DFT results

At the HSE06 level, Mg3Pb12Te2S10Se3 (P1) (far pair) shows a shortest distance between the two Te atoms of 7.742 Å.
At the PET-OMAD-S (machine-learned potential) level, the (100) surface of CuAl8 (I4/mmm) (8.4 Å film) shows a surface energy of 1.1 J/m2.